Relaxed structures from a DFT study of these cases:
- a 2-atom Ni cluster on bare CoSi2(111), ending in a Si-Co-Si trilayer
- a single Ni adatom on bare CoSi2(111), ending in a Si-Co-Si trilayer
- a 3-atom Ni cluster on bare CoSi2(111), ending in a Si-Co-Si trilayer
- a 4-atom Ni cluster on bare CoSi2(111), ending in a Si-Co-Si trilayer
- a 5-atom Ni cluster on bare CoSi2(111), ending in a Si-Co-Si trilayer
- a 6-atom Ni cluster on bare CoSi2(111), ending in a Si-Co-Si trilayer

They can include metastable forms and reference structures, such as a clean host or a free molecule. Learned potentials proposed many of the starting structures, and made any amorphous part.

A slab (Co27NiSi54), relaxed in r2SCAN+rVV10 with the first 27 atoms held:
82
Lattice="11.2586 0 0 -5.6293 9.7502 0 0 0 26.1" pbc="T T F"
Si 0 0 2
Si 3.753 0 2
Si 7.506 0 2
Si -1.876 3.25 2
Si 1.876 3.25 2
Si 5.629 3.25 2
Si -3.753 6.5 2
Si 0 6.5 2
Si 3.753 6.5 2
Co 0 2.167 2.766
Co 3.753 2.167 2.766
Co 7.506 2.167 2.766
Co -1.876 5.417 2.766
Co 1.876 5.417 2.766
Co 5.629 5.417 2.766
Co -3.753 8.667 2.766
Co 0 8.667 2.766
Co 3.753 8.667 2.766
Si 1.876 1.083 3.532
Si 5.629 1.083 3.532
Si 9.382 1.083 3.532
Si 0 4.333 3.532
Si 3.753 4.333 3.532
Si 7.506 4.333 3.532
Si -1.876 7.584 3.532
Si 1.876 7.584 3.532
Si 5.629 7.584 3.532
Si 0 2.167 5.036
Si 3.753 2.16 5.04
Si 7.505 2.167 5.036
Si -1.876 5.417 5.022
Si 1.87 5.42 5.039
Si 5.635 5.42 5.04
Si -3.753 8.666 5.023
Si 0 8.667 5.023
Si 3.753 8.666 5.036
Co 3.753 4.333 5.839
Co -1.876 7.583 5.83
Co 1.872 1.073 5.858
Co 5.634 1.073 5.857
Co 9.382 1.083 5.856
Co -0.011 4.335 5.858
Co 7.517 4.334 5.857
Co 1.87 7.592 5.858
Co 5.636 7.592 5.858
Si 1.873 3.247 6.641
Si 5.633 3.248 6.64
Si 3.753 6.504 6.64
Si 3.753 0.015 6.677
Si 7.51 0.002 6.685
Si 11.255 0.002 6.685
Si 9.382 3.246 6.685
Si 0.013 6.492 6.677
Si 7.493 6.492 6.677
Si -1.877 7.584 8.025
Si 3.752 4.333 8.136
Si 1.89 1.068 8.158
Si 5.616 1.068 8.158
Si 9.382 1.083 8.155
Si -0.007 4.353 8.159
Si 7.512 4.353 8.158
Si 1.856 7.579 8.159
Si 5.649 7.579 8.158
Co 1.869 3.246 8.921
Co 5.636 3.246 8.92
Co 3.753 6.508 8.921
Co -1.877 3.254 8.989
Co -3.732 6.512 8.998
Co -0.022 6.512 8.998
Co -5.626 9.748 8.989
Co -1.876 9.725 8.998
Co 1.872 9.748 8.989
Si 0.001 2.168 9.613
Si 3.753 2.174 9.582
Si 7.504 2.168 9.613
Si 1.882 5.413 9.582
Si 5.623 5.413 9.582
Si 3.752 8.665 9.613
Si -1.877 5.343 9.779
Si -3.817 8.704 9.777
Si 0.064 8.704 9.779
Ni -1.876 7.583 10.238

A slab (Co27NiSi54), relaxed in RPBE with the first 27 atoms held:
82
Lattice="11.2586 0 0 -5.6293 9.7502 0 0 0 26.1" pbc="T T F"
Si 0 0 2
Si 3.753 0 2
Si 7.506 0 2
Si -1.876 3.25 2
Si 1.876 3.25 2
Si 5.629 3.25 2
Si -3.753 6.5 2
Si 0 6.5 2
Si 3.753 6.5 2
Co 0 2.167 2.766
Co 3.753 2.167 2.766
Co 7.506 2.167 2.766
Co -1.876 5.417 2.766
Co 1.876 5.417 2.766
Co 5.629 5.417 2.766
Co -3.753 8.667 2.766
Co 0 8.667 2.766
Co 3.753 8.667 2.766
Si 1.876 1.083 3.532
Si 5.629 1.083 3.532
Si 9.382 1.083 3.532
Si 0 4.333 3.532
Si 3.753 4.333 3.532
Si 7.506 4.333 3.532
Si -1.876 7.584 3.532
Si 1.876 7.584 3.532
Si 5.629 7.584 3.532
Si 0.001 2.167 5.067
Si 3.753 2.162 5.068
Si 7.505 2.167 5.067
Si -1.876 5.417 5.053
Si 1.872 5.419 5.068
Si 5.634 5.419 5.068
Si -3.753 8.667 5.053
Si 0 8.667 5.053
Si 3.753 8.666 5.067
Co 1.872 1.073 5.929
Co 5.634 1.073 5.929
Co 9.382 1.083 5.931
Co -0.011 4.335 5.929
Co 3.753 4.333 5.91
Co 7.517 4.335 5.929
Co -1.876 7.583 5.91
Co 1.869 7.592 5.929
Co 5.636 7.592 5.929
Si 3.753 0.015 6.789
Si 7.51 0.002 6.804
Si 11.254 0.002 6.803
Si 1.873 3.248 6.77
Si 5.633 3.248 6.77
Si 9.382 3.245 6.803
Si 0.013 6.492 6.789
Si 3.753 6.504 6.77
Si 7.492 6.492 6.789
Si -1.877 7.583 8.165
Si 1.891 1.072 8.276
Si 5.614 1.072 8.276
Si 9.382 1.083 8.278
Si 3.753 4.333 8.253
Si -0.003 4.352 8.276
Si 7.508 4.352 8.276
Si 1.859 7.576 8.276
Si 5.647 7.576 8.276
Co 1.866 3.244 9.102
Co 5.64 3.244 9.102
Co 3.753 6.513 9.102
Co -1.877 3.255 9.154
Co -3.734 6.511 9.161
Co -0.019 6.511 9.161
Co -5.625 9.748 9.154
Co -1.876 9.728 9.161
Co 1.872 9.748 9.154
Si 0 2.167 9.833
Si 3.753 2.183 9.801
Si 7.505 2.167 9.833
Si 1.89 5.409 9.801
Si 5.615 5.409 9.801
Si 3.753 8.667 9.833
Si -1.877 5.331 9.985
Si -3.827 8.709 9.984
Si 0.074 8.71 9.985
Ni -1.876 7.583 10.467

A slab (Co27Ni2Si54, net moment 1.1 μB), relaxed in r2SCAN+rVV10 with the first 27 atoms held:
83
Lattice="11.2586 0 0 -5.6293 9.7502 0 0 0 26.1" pbc="T T F"
Si 0 0 2
Si 3.753 0 2
Si 7.506 0 2
Si -1.876 3.25 2
Si 1.876 3.25 2
Si 5.629 3.25 2
Si -3.753 6.5 2
Si 0 6.5 2
Si 3.753 6.5 2
Co 0 2.167 2.766
Co 3.753 2.167 2.766
Co 7.506 2.167 2.766
Co -1.876 5.417 2.766
Co 1.876 5.417 2.766
Co 5.629 5.417 2.766
Co -3.753 8.667 2.766
Co 0 8.667 2.766
Co 3.753 8.667 2.766
Si 1.876 1.083 3.532
Si 5.629 1.083 3.532
Si 9.382 1.083 3.532
Si 0 4.333 3.532
Si 3.753 4.333 3.532
Si 7.506 4.333 3.532
Si -1.876 7.584 3.532
Si 1.876 7.584 3.532
Si 5.629 7.584 3.532
Si -0.007 2.17 5.03
Si 3.748 2.174 5.041
Si 7.502 2.167 5.045
Si -1.896 5.432 5.029
Si 1.876 5.42 5.033
Si 5.64 5.423 5.043
Si -3.757 8.668 5.041
Si -0.004 8.667 5.043
Si 3.749 8.668 5.044
Co 1.864 1.087 5.839
Co 5.616 1.087 5.849
Co -0.027 4.348 5.804
Co 3.759 4.348 5.839
Co 9.385 1.089 5.856
Co 7.508 4.336 5.861
Co -1.887 7.588 5.861
Co 1.873 7.578 5.853
Co 5.627 7.587 5.852
Si 3.738 0.008 6.638
Si 7.497 0.002 6.618
Si 11.254 0.001 6.641
Si 1.874 3.262 6.581
Si 5.621 3.255 6.633
Si -0.01 6.525 6.648
Si 9.367 3.242 6.654
Si 3.75 6.507 6.65
Si 7.498 6.502 6.659
Si -0.02 4.367 7.994
Si 1.865 1.113 8.119
Si 5.612 1.088 8.145
Si 9.375 1.098 8.149
Si 3.732 4.34 8.127
Si 1.854 7.579 8.146
Si 5.626 7.577 8.146
Si 7.521 4.316 8.156
Si -1.87 7.581 8.156
Co 0.004 0.005 8.947
Co 3.718 0.017 8.936
Co 7.499 0.003 8.899
Co 1.829 3.312 8.864
Co 5.605 3.26 8.925
Co -1.835 3.258 8.989
Co -0.013 6.481 8.982
Co 3.751 6.497 8.963
Co 7.513 6.481 8.963
Si 3.73 2.189 9.619
Si 7.497 2.174 9.554
Si 5.628 5.424 9.581
Si -3.767 8.639 9.559
Si -0.012 8.677 9.558
Si 3.742 8.671 9.563
Si -1.923 5.444 9.725
Si 1.924 5.514 9.722
Si -0.04 2.059 9.78
Ni 0.061 4.309 10.241
Ni 1.848 2.599 10.974

A slab (Co27Ni2Si54, net moment 1.4 μB), relaxed in r2SCAN+rVV10 with the first 27 atoms held:
83
Lattice="11.2586 0 0 -5.6293 9.7502 0 0 0 26.1" pbc="T T F"
Si 0 0 2
Si 3.753 0 2
Si 7.506 0 2
Si -1.876 3.25 2
Si 1.876 3.25 2
Si 5.629 3.25 2
Si -3.753 6.5 2
Si 0 6.5 2
Si 3.753 6.5 2
Co 0 2.167 2.766
Co 3.753 2.167 2.766
Co 7.506 2.167 2.766
Co -1.876 5.417 2.766
Co 1.876 5.417 2.766
Co 5.629 5.417 2.766
Co -3.753 8.667 2.766
Co 0 8.667 2.766
Co 3.753 8.667 2.766
Si 1.876 1.083 3.532
Si 5.629 1.083 3.532
Si 9.382 1.083 3.532
Si 0 4.333 3.532
Si 3.753 4.333 3.532
Si 7.506 4.333 3.532
Si -1.876 7.584 3.532
Si 1.876 7.584 3.532
Si 5.629 7.584 3.532
Si 0.002 2.165 5.038
Si 3.755 2.164 5.032
Si 7.505 2.163 5.039
Si -1.875 5.418 5.04
Si 1.875 5.422 5.023
Si 5.628 5.422 5.037
Si -3.736 8.669 5.034
Si -0.017 8.68 5.022
Si 3.753 8.668 5.025
Co 3.744 4.332 5.846
Co 1.853 7.596 5.814
Co 5.642 7.598 5.845
Co 1.881 1.082 5.861
Co 5.625 1.084 5.866
Co 9.386 1.074 5.861
Co 0.012 4.336 5.863
Co 7.501 4.334 5.853
Co -1.868 7.585 5.867
Si -1.875 3.248 6.642
Si 3.759 6.508 6.6
Si 0.006 0.005 6.683
Si 7.504 0.021 6.674
Si 1.878 3.247 6.669
Si 5.624 3.254 6.658
Si -3.753 6.501 6.656
Si -0.008 6.488 6.68
Si -1.876 9.747 6.691
Si 1.866 7.611 8.011
Si 3.752 4.357 8.131
Si 5.62 7.588 8.137
Si 1.883 1.07 8.158
Si 5.642 1.077 8.166
Si 9.37 1.077 8.158
Si 0.002 4.344 8.161
Si 7.497 4.337 8.155
Si -1.856 7.566 8.167
Co -1.873 3.25 8.923
Co 7.488 6.508 8.947
Co 3.719 6.558 8.885
Co 1.889 3.25 8.973
Co 5.606 3.262 8.953
Co 0.045 6.505 9.013
Co -5.622 9.743 8.995
Co -1.861 9.729 8.994
Co 1.873 9.729 9.006
Si 3.754 2.138 9.595
Si 0 2.167 9.602
Si 7.505 2.174 9.586
Si -1.879 5.421 9.586
Si 5.62 5.43 9.65
Si -3.74 8.667 9.623
Si 1.846 5.309 9.8
Si -0.039 8.69 9.766
Si 3.812 8.757 9.759
Ni 1.944 7.557 10.257
Ni 3.728 5.85 11.006

A slab (Co27Ni2Si54), relaxed in r2SCAN+rVV10 with the first 27 atoms held:
83
Lattice="11.2586 0 0 -5.6293 9.7502 0 0 0 26.1" pbc="T T F"
Si 0 0 2
Si 3.753 0 2
Si 7.506 0 2
Si -1.876 3.25 2
Si 1.876 3.25 2
Si 5.629 3.25 2
Si -3.753 6.5 2
Si 0 6.5 2
Si 3.753 6.5 2
Co 0 2.167 2.766
Co 3.753 2.167 2.766
Co 7.506 2.167 2.766
Co -1.876 5.417 2.766
Co 1.876 5.417 2.766
Co 5.629 5.417 2.766
Co -3.753 8.667 2.766
Co 0 8.667 2.766
Co 3.753 8.667 2.766
Si 1.876 1.083 3.532
Si 5.629 1.083 3.532
Si 9.382 1.083 3.532
Si 0 4.333 3.532
Si 3.753 4.333 3.532
Si 7.506 4.333 3.532
Si -1.876 7.584 3.532
Si 1.876 7.584 3.532
Si 5.629 7.584 3.532
Si 0.006 2.171 5.041
Si 3.755 2.166 5.024
Si 7.5 2.163 5.043
Si -1.87 5.419 5.04
Si 1.879 5.418 5.016
Si 5.629 5.421 5.028
Si -3.748 8.669 5.04
Si 0.001 8.668 5.024
Si 3.757 8.663 5.029
Co 9.387 1.074 5.847
Co 3.747 4.334 5.834
Co 7.501 4.342 5.847
Co 1.874 7.577 5.834
Co 1.887 1.091 5.864
Co 5.614 1.074 5.859
Co 0.016 4.343 5.871
Co -1.864 7.587 5.864
Co 5.631 7.584 5.866
Si -1.874 3.251 6.625
Si 0.011 0.001 6.668
Si 7.501 0.015 6.661
Si 1.87 3.243 6.692
Si 5.641 3.238 6.662
Si -3.746 6.508 6.67
Si -0.009 6.498 6.693
Si 3.768 6.508 6.669
Si -1.882 9.746 6.699
Si 3.769 4.358 8.035
Si 1.905 7.585 8.035
Si 9.373 1.071 8.145
Si 7.491 4.331 8.145
Si 1.887 1.106 8.166
Si 5.635 1.086 8.158
Si 0.031 4.351 8.176
Si -1.852 7.58 8.166
Si 5.604 7.568 8.172
Co -1.864 3.256 8.898
Co 0.011 0 8.961
Co 5.618 3.248 8.972
Co 1.906 3.272 9.024
Co -3.747 6.508 8.964
Co 0.034 6.514 9.025
Co 3.733 6.488 9.015
Co -1.878 9.749 9.01
Co 1.869 9.741 8.972
Si -0.003 2.167 9.574
Si 7.522 2.176 9.554
Si -1.878 5.412 9.575
Si -3.752 8.667 9.612
Si 5.697 5.44 9.714
Si 3.807 8.714 9.712
Si 3.774 2.087 9.761
Si -0.058 8.725 9.76
Si 1.799 5.372 9.916
Ni 3.784 4.308 10.249
Ni 1.872 7.622 10.249

A slab (Co27Ni2Si54), relaxed in RPBE with the first 27 atoms held:
83
Lattice="11.2586 0 0 -5.6293 9.7502 0 0 0 26.1" pbc="T T F"
Si 0 0 2
Si 3.753 0 2
Si 7.506 0 2
Si -1.876 3.25 2
Si 1.876 3.25 2
Si 5.629 3.25 2
Si -3.753 6.5 2
Si 0 6.5 2
Si 3.753 6.5 2
Co 0 2.167 2.766
Co 3.753 2.167 2.766
Co 7.506 2.167 2.766
Co -1.876 5.417 2.766
Co 1.876 5.417 2.766
Co 5.629 5.417 2.766
Co -3.753 8.667 2.766
Co 0 8.667 2.766
Co 3.753 8.667 2.766
Si 1.876 1.083 3.532
Si 5.629 1.083 3.532
Si 9.382 1.083 3.532
Si 0 4.333 3.532
Si 3.753 4.333 3.532
Si 7.506 4.333 3.532
Si -1.876 7.584 3.532
Si 1.876 7.584 3.532
Si 5.629 7.584 3.532
Si 0.001 2.165 5.069
Si 3.753 2.16 5.063
Si 7.505 2.165 5.069
Si -1.876 5.418 5.067
Si 1.871 5.421 5.056
Si 5.627 5.422 5.069
Si -3.735 8.669 5.065
Si -0.023 8.68 5.05
Si 3.752 8.668 5.059
Co 1.879 1.081 5.939
Co 5.624 1.08 5.938
Co 9.387 1.074 5.932
Co 0.008 4.335 5.929
Co 3.742 4.327 5.915
Co 7.503 4.337 5.921
Co -1.867 7.582 5.949
Co 1.848 7.599 5.882
Co 5.642 7.6 5.915
Si 3.753 6.509 6.709
Si 0.005 0.004 6.804
Si 7.506 0.02 6.786
Si -1.875 3.248 6.774
Si 1.874 3.248 6.793
Si 5.625 3.254 6.767
Si -3.755 6.502 6.78
Si -0.006 6.484 6.796
Si -1.877 9.746 6.812
Si 1.861 7.605 8.134
Si 3.75 4.355 8.247
Si 1.876 1.085 8.287
Si 5.646 1.078 8.284
Si 9.369 1.075 8.277
Si -0.005 4.34 8.27
Si 7.503 4.333 8.268
Si -1.848 7.556 8.301
Si 5.616 7.581 8.251
Co 3.7 6.551 9.031
Co -1.869 3.243 9.108
Co 5.609 3.263 9.103
Co 7.482 6.505 9.121
Co 1.878 3.275 9.152
Co 0.066 6.481 9.188
Co -1.869 9.74 9.162
Co 1.881 9.723 9.165
Co 5.63 9.738 9.166
Si 0.005 2.164 9.824
Si 3.749 2.165 9.807
Si 7.496 2.18 9.796
Si -1.888 5.416 9.805
Si -3.744 8.662 9.83
Si 5.605 5.424 9.867
Si -0.058 8.693 9.959
Si 3.831 8.74 10.003
Si 1.917 5.295 10.101
Ni 1.92 7.574 10.477
Ni 3.837 6.097 11.274

A slab (Co27Ni3Si54, net moment 1.5 μB), relaxed in r2SCAN+rVV10 with the first 27 atoms held:
84
Lattice="11.2586 0 0 -5.6293 9.7502 0 0 0 26.1" pbc="T T F"
Si 0 0 2
Si 3.753 0 2
Si 7.506 0 2
Si -1.876 3.25 2
Si 1.876 3.25 2
Si 5.629 3.25 2
Si -3.753 6.5 2
Si 0 6.5 2
Si 3.753 6.5 2
Co 0 2.167 2.766
Co 3.753 2.167 2.766
Co 7.506 2.167 2.766
Co -1.876 5.417 2.766
Co 1.876 5.417 2.766
Co 5.629 5.417 2.766
Co -3.753 8.667 2.766
Co 0 8.667 2.766
Co 3.753 8.667 2.766
Si 1.876 1.083 3.532
Si 5.629 1.083 3.532
Si 9.382 1.083 3.532
Si 0 4.333 3.532
Si 3.753 4.333 3.532
Si 7.506 4.333 3.532
Si -1.876 7.584 3.532
Si 1.876 7.584 3.532
Si 5.629 7.584 3.532
Si -0.013 2.174 5.047
Si 3.75 2.17 5.033
Si 7.514 2.184 5.031
Si -1.887 5.401 5.031
Si 1.865 5.423 5.048
Si 5.625 5.419 5.048
Si -3.757 8.667 5.033
Si -0.003 8.669 5.024
Si 3.741 8.674 5.048
Co 1.868 1.088 5.848
Co 5.644 1.094 5.811
Co -1.879 7.565 5.811
Co 9.367 1.091 5.866
Co -0.014 4.342 5.866
Co 3.739 4.328 5.852
Co 7.502 4.335 5.867
Co 1.855 7.596 5.867
Co 5.627 7.598 5.852
Si 3.747 0.003 6.575
Si 11.246 0.013 6.648
Si 1.859 3.254 6.647
Si 5.618 3.269 6.648
Si 3.74 6.508 6.617
Si 7.484 6.501 6.648
Si 7.509 -0.001 6.672
Si 9.372 3.256 6.677
Si 0.002 6.498 6.672
Si 5.611 1.094 8.005
Si -1.895 7.594 8.005
Si 1.901 1.069 8.135
Si 3.747 4.329 8.148
Si 5.63 7.591 8.148
Si 9.345 1.091 8.166
Si -0.025 4.362 8.166
Si 7.474 4.352 8.165
Si 1.844 7.602 8.166
Co 3.736 6.51 8.897
Co -1.82 9.718 8.874
Co -0.004 0.025 8.95
Co 7.46 0.021 9.019
Co 1.853 3.241 8.95
Co 5.601 3.229 8.976
Co 9.354 3.267 8.993
Co -3.749 6.535 8.976
Co -0.041 6.529 9.019
Si 5.612 5.427 9.546
Si -0.038 2.188 9.573
Si 1.862 5.423 9.551
Si 3.74 8.676 9.551
Si 3.661 2.204 9.741
Si 7.532 2.221 9.719
Si -1.911 5.367 9.719
Si -3.831 8.728 9.741
Si 0.129 8.592 9.934
Ni 5.587 1.086 10.248
Ni -1.9 7.618 10.248
Ni 3.392 0.208 11.063

A slab (Co27Ni3Si54, net moment 1.8 μB), relaxed in r2SCAN+rVV10 with the first 27 atoms held:
84
Lattice="11.2586 0 0 -5.6293 9.7502 0 0 0 26.1" pbc="T T F"
Si 0 0 2
Si 3.753 0 2
Si 7.506 0 2
Si -1.876 3.25 2
Si 1.876 3.25 2
Si 5.629 3.25 2
Si -3.753 6.5 2
Si 0 6.5 2
Si 3.753 6.5 2
Co 0 2.167 2.766
Co 3.753 2.167 2.766
Co 7.506 2.167 2.766
Co -1.876 5.417 2.766
Co 1.876 5.417 2.766
Co 5.629 5.417 2.766
Co -3.753 8.667 2.766
Co 0 8.667 2.766
Co 3.753 8.667 2.766
Si 1.876 1.083 3.532
Si 5.629 1.083 3.532
Si 9.382 1.083 3.532
Si 0 4.333 3.532
Si 3.753 4.333 3.532
Si 7.506 4.333 3.532
Si -1.876 7.584 3.532
Si 1.876 7.584 3.532
Si 5.629 7.584 3.532
Si -0.008 2.171 5.038
Si 3.754 2.166 5.027
Si 7.521 2.18 5.024
Si -1.881 5.396 5.024
Si 1.871 5.418 5.041
Si 5.633 5.415 5.043
Si -3.752 8.666 5.028
Si 0.001 8.666 5.019
Si 3.749 8.67 5.042
Co 5.651 1.092 5.818
Co -1.873 7.56 5.818
Co 1.873 1.085 5.854
Co 9.377 1.088 5.873
Co -0.007 4.336 5.873
Co 3.747 4.324 5.857
Co 7.512 4.33 5.872
Co 1.863 7.591 5.873
Co 5.635 7.593 5.857
Si 3.752 6.501 6.635
Si -1.874 9.749 6.593
Si -0.001 0.007 6.671
Si -1.876 3.25 6.705
Si 1.87 3.248 6.671
Si 5.627 3.264 6.67
Si 0.011 6.49 6.691
Si 7.493 6.495 6.67
Si 1.89 9.745 6.691
Si 5.627 1.084 8.018
Si -1.879 7.585 8.018
Si 1.907 1.066 8.145
Si 9.359 1.085 8.175
Si 3.76 4.322 8.159
Si 7.49 4.342 8.174
Si -0.013 4.353 8.175
Si 1.858 7.594 8.175
Si 5.643 7.583 8.159
Co 3.749 6.502 8.913
Co -1.815 9.714 8.893
Co 0.007 0.016 8.973
Co 7.476 0.012 9.035
Co 1.866 3.236 8.973
Co 5.617 3.223 8.994
Co 9.37 3.257 9.018
Co -3.736 6.524 8.994
Co -0.025 6.52 9.035
Si -0.018 2.177 9.603
Si 1.879 5.415 9.577
Si 5.625 5.419 9.569
Si 3.756 8.665 9.577
Si 3.678 2.202 9.761
Si 7.549 2.214 9.751
Si -1.896 5.355 9.751
Si -3.821 8.714 9.761
Si 0.133 8.59 9.945
Ni 5.602 1.08 10.261
Ni -1.887 7.608 10.261
Ni 3.408 0.199 11.088

A slab (Co27Ni3Si54), relaxed in RPBE with the first 27 atoms held:
84
Lattice="11.2586 0 0 -5.6293 9.7502 0 0 0 26.1" pbc="T T F"
Si 0 0 2
Si 3.753 0 2
Si 7.506 0 2
Si -1.876 3.25 2
Si 1.876 3.25 2
Si 5.629 3.25 2
Si -3.753 6.5 2
Si 0 6.5 2
Si 3.753 6.5 2
Co 0 2.167 2.766
Co 3.753 2.167 2.766
Co 7.506 2.167 2.766
Co -1.876 5.417 2.766
Co 1.876 5.417 2.766
Co 5.629 5.417 2.766
Co -3.753 8.667 2.766
Co 0 8.667 2.766
Co 3.753 8.667 2.766
Si 1.876 1.083 3.532
Si 5.629 1.083 3.532
Si 9.382 1.083 3.532
Si 0 4.333 3.532
Si 3.753 4.333 3.532
Si 7.506 4.333 3.532
Si -1.876 7.584 3.532
Si 1.876 7.584 3.532
Si 5.629 7.584 3.532
Si -0.006 2.17 5.067
Si 3.755 2.164 5.058
Si 7.521 2.181 5.054
Si -1.881 5.397 5.054
Si 1.874 5.418 5.07
Si 5.63 5.416 5.068
Si -3.75 8.666 5.058
Si 0 8.667 5.051
Si 3.75 8.668 5.07
Co 1.874 1.085 5.924
Co 5.651 1.091 5.895
Co 9.376 1.087 5.945
Co -0.006 4.337 5.945
Co 3.749 4.324 5.924
Co 7.507 4.333 5.948
Co -1.871 7.561 5.895
Co 1.863 7.591 5.941
Co 5.636 7.592 5.924
Si -1.873 9.748 6.718
Si 0.001 0.005 6.785
Si 1.872 3.247 6.785
Si 5.623 3.262 6.787
Si 9.379 3.252 6.815
Si 0.012 6.493 6.801
Si 3.751 6.501 6.761
Si 7.492 6.5 6.787
Si 1.888 9.744 6.801
Si 5.623 1.081 8.149
Si -1.878 7.59 8.149
Si 1.913 1.062 8.257
Si 9.362 1.078 8.29
Si 3.757 4.327 8.266
Si 7.48 4.348 8.293
Si -0.005 4.353 8.29
Si 1.863 7.591 8.285
Si 5.637 7.583 8.266
Co 0.013 0.014 9.13
Co 1.871 3.232 9.13
Co 3.747 6.503 9.088
Co -1.814 9.714 9.067
Co 7.475 0.007 9.188
Co 5.606 3.22 9.159
Co 9.37 3.257 9.171
Co -3.738 6.535 9.159
Co -0.022 6.523 9.188
Si -0.014 2.175 9.806
Si 1.884 5.409 9.787
Si 5.619 5.423 9.778
Si 3.763 8.664 9.787
Si 7.557 2.217 9.937
Si -1.894 5.347 9.937
Si 3.657 2.202 9.993
Si -3.832 8.732 9.993
Si 0.154 8.578 10.169
Ni 5.611 1.084 10.486
Ni -1.887 7.599 10.486
Ni 3.373 0.219 11.334

A slab (Co27Ni4Si54, net moment 1.9 μB), relaxed in r2SCAN+rVV10 with the first 27 atoms held:
85
Lattice="11.2586 0 0 -5.6293 9.7502 0 0 0 26.1" pbc="T T F"
Si 0 0 2
Si 3.753 0 2
Si 7.506 0 2
Si -1.876 3.25 2
Si 1.876 3.25 2
Si 5.629 3.25 2
Si -3.753 6.5 2
Si 0 6.5 2
Si 3.753 6.5 2
Co 0 2.167 2.766
Co 3.753 2.167 2.766
Co 7.506 2.167 2.766
Co -1.876 5.417 2.766
Co 1.876 5.417 2.766
Co 5.629 5.417 2.766
Co -3.753 8.667 2.766
Co 0 8.667 2.766
Co 3.753 8.667 2.766
Si 1.876 1.083 3.532
Si 5.629 1.083 3.532
Si 9.382 1.083 3.532
Si 0 4.333 3.532
Si 3.753 4.333 3.532
Si 7.506 4.333 3.532
Si -1.876 7.584 3.532
Si 1.876 7.584 3.532
Si 5.629 7.584 3.532
Si 0.012 2.173 5.027
Si 3.742 2.173 5.027
Si 7.506 2.166 5.019
Si -1.873 5.415 5.04
Si 1.877 5.403 5.027
Si 5.628 5.416 5.04
Si -3.752 8.668 5.04
Si 0.001 8.666 5.019
Si 3.753 8.667 5.019
Co 5.622 1.087 5.832
Co 9.391 1.087 5.832
Co 1.878 7.573 5.831
Co 1.878 1.084 5.872
Co 0.004 4.331 5.872
Co 3.752 4.332 5.872
Co 7.508 4.319 5.859
Co -1.863 7.589 5.859
Co 5.618 7.59 5.86
Si 7.507 -0.001 6.618
Si -3.751 6.499 6.624
Si 1.878 3.249 6.698
Si -1.871 3.259 6.683
Si 5.627 3.26 6.683
Si -0.005 6.491 6.683
Si 3.761 6.491 6.684
Si -5.618 9.747 6.684
Si -1.886 9.747 6.683
Si 5.657 1.067 8.033
Si 9.355 1.067 8.033
Si 1.877 7.615 8.033
Si 1.877 1.076 8.171
Si -0.005 4.336 8.17
Si 3.759 4.336 8.171
Si 7.507 4.317 8.155
Si -1.862 7.591 8.155
Si 5.617 7.591 8.156
Co 7.506 0 8.947
Co -3.752 6.499 8.9
Co 3.772 0.006 9.011
Co 11.241 0.006 9.012
Co 1.877 3.25 9.015
Co 5.634 3.231 9.011
Co 9.379 3.231 9.011
Co 0.015 6.513 9.011
Co 3.739 6.513 9.012
Si -1.884 5.421 9.561
Si 5.639 5.422 9.561
Si -3.752 8.655 9.561
Si 0.067 2.206 9.73
Si 3.686 2.205 9.731
Si 1.876 5.338 9.73
Si 7.506 2.278 9.888
Si -0.096 8.611 9.889
Si 3.85 8.611 9.891
Ni 5.604 1.098 10.273
Ni 9.408 1.098 10.273
Ni 1.877 7.554 10.273
Ni 7.506 -0.001 11.251

A slab (Co27Ni4Si54, net moment 4.1 μB), relaxed in r2SCAN+rVV10 with the first 27 atoms held:
85
Lattice="11.2586 0 0 -5.6293 9.7502 0 0 0 26.1" pbc="T T F"
Si 0 0 2
Si 3.753 0 2
Si 7.506 0 2
Si -1.876 3.25 2
Si 1.876 3.25 2
Si 5.629 3.25 2
Si -3.753 6.5 2
Si 0 6.5 2
Si 3.753 6.5 2
Co 0 2.167 2.766
Co 3.753 2.167 2.766
Co 7.506 2.167 2.766
Co -1.876 5.417 2.766
Co 1.876 5.417 2.766
Co 5.629 5.417 2.766
Co -3.753 8.667 2.766
Co 0 8.667 2.766
Co 3.753 8.667 2.766
Si 1.876 1.083 3.532
Si 5.629 1.083 3.532
Si 9.382 1.083 3.532
Si 0 4.333 3.532
Si 3.753 4.333 3.532
Si 7.506 4.333 3.532
Si -1.876 7.584 3.532
Si 1.876 7.584 3.532
Si 5.629 7.584 3.532
Si -0.002 2.164 5.033
Si 3.754 2.154 5.039
Si 7.509 2.164 5.033
Si -1.876 5.426 5.032
Si 1.869 5.421 5.04
Si 5.641 5.422 5.039
Si -3.744 8.662 5.032
Si -0.008 8.662 5.032
Si 3.754 8.669 5.033
Co 1.878 1.072 5.845
Co 5.629 1.073 5.847
Co -0.008 4.339 5.844
Co 3.757 4.331 5.831
Co 7.514 4.339 5.847
Co 1.868 7.587 5.844
Co 5.64 7.588 5.845
Co 9.384 1.082 5.857
Co -1.877 7.584 5.863
Si 1.868 3.245 6.615
Si 5.64 3.244 6.626
Si 3.753 6.509 6.615
Si -0.001 0 6.672
Si 3.753 0.003 6.668
Si 7.509 0 6.67
Si -1.875 3.247 6.67
Si 0.002 6.499 6.665
Si 7.503 6.498 6.668
Si 1.865 1.078 8.136
Si 5.643 1.077 8.139
Si -0.01 4.327 8.136
Si 3.758 4.33 8.103
Si 7.518 4.324 8.139
Si 1.877 7.595 8.136
Si 5.628 7.596 8.136
Si 9.384 1.082 8.152
Si -1.877 7.583 8.162
Co 1.867 3.243 8.916
Co 5.646 3.24 8.931
Co 3.754 6.511 8.916
Co 3.754 0.019 8.97
Co -1.873 3.255 8.971
Co 0.015 6.491 8.964
Co 7.489 6.489 8.97
Co -5.622 9.746 8.976
Co 1.874 9.745 8.971
Si -0.009 2.158 9.645
Si 7.523 2.156 9.634
Si -1.874 5.422 9.622
Si -3.745 8.662 9.626
Si -0.004 8.662 9.622
Si 3.756 8.678 9.645
Si 3.753 2.154 9.668
Si 1.857 5.427 9.665
Si 5.641 5.422 9.668
Ni 2.525 3.648 11.114
Ni 4.835 3.708 11.121
Ni 3.733 5.739 11.114
Ni 3.647 4.394 12.992
